[r2SCAN] tetragonal GaZn2CuSe4 (No. 82): bulk modulus = 68 GPa
[r2SCAN] orthorhombic Sn5Ce3 (No. 63) (remark: the magnetic order is undecided): largest atomic moment = 1.05 μB, magnetisation = 0.18 T, size of the spin polarisation at Fermi level = 29 %, lead of parallel spins over the best other order = 1 meV per magnetic atom
[r2SCAN+rVV10] cubic Zn3HgTe4 (No. 215): magnetic moment = 0.00 μB per atom
[r2SCAN, with independent particles] rhombohedral Zn17Ca2 (No. 166): film's extinction coefficient k at 248 nm = 2.58, film's refractive index n at 248 nm = 0.76